DFT results

r2SCAN+rVV10 run on Se4TeTi in No. 12 finished: Pugh's ratio B/G = 1.49, longitudinal sound velocity = 3.41 km/s, transverse sound velocity = 2.03 km/s, average sound velocity = 2.25 km/s, Debye temperature θD = 228 K, theoretical minimum κL = 0.48 W/m-K
r2SCAN+rVV10 run on C12H14BiBr5N2 in P21/c finished: Pugh's ratio B/G = 3.45, longitudinal sound velocity = 2.81 km/s, transverse sound velocity = 1.29 km/s, average sound velocity = 1.45 km/s, Debye temperature θD = 180 K, theoretical minimum κL = 0.52 W/m-K
r2SCAN run on AlFeSc in No. 38 (remark: metallic, and in good metals electrons carry most of the heat) finished: Pugh's ratio B/G = 1.48, longitudinal sound velocity = 6.69 km/s, transverse sound velocity = 3.99 km/s, average sound velocity = 4.42 km/s, Debye temperature θD = 520 K, theoretical minimum κL = 1.3 W/m-K
r2SCAN run on Sr11In3Al4 in Fm-3m (remark: metallic, and in good metals electrons carry most of the heat) finished: Pugh's ratio B/G = 1.62, longitudinal sound velocity = 3.69 km/s, transverse sound velocity = 2.15 km/s, average sound velocity = 2.38 km/s, Debye temperature θD = 212 K, theoretical minimum κL = 0.40 W/m-K
r2SCAN run on AuCu2Mg in No. 59 (remark: metallic, and in good metals electrons carry most of the heat) finished: Pugh's ratio B/G = 3.36, longitudinal sound velocity = 4.02 km/s, transverse sound velocity = 1.86 km/s, average sound velocity = 2.09 km/s, Debye temperature θD = 256 K, theoretical minimum κL = 0.73 W/m-K
r2SCAN run on CoIr2 in No. 71 (remark: metallic, and in good metals electrons carry most of the heat) finished: Pugh's ratio B/G = 1.78, longitudinal sound velocity = 5.31 km/s, transverse sound velocity = 3.01 km/s, average sound velocity = 3.35 km/s, Debye temperature θD = 422 K, theoretical minimum κL = 1.1 W/m-K
r2SCAN run on GaP3Pt7Sr2 in No. 119 (remark: metallic, and in good metals electrons carry most of the heat) finished: Pugh's ratio B/G = 3.49, longitudinal sound velocity = 4.15 km/s, transverse sound velocity = 1.89 km/s, average sound velocity = 2.13 km/s, Debye temperature θD = 244 K, theoretical minimum κL = 0.66 W/m-K
r2SCAN run on BaO5Zr2 in No. 12 finished: Pugh's ratio B/G = 2.33, longitudinal sound velocity = 6.03 km/s, transverse sound velocity = 3.15 km/s, average sound velocity = 3.52 km/s, Debye temperature θD = 423 K, theoretical minimum κL = 1.1 W/m-K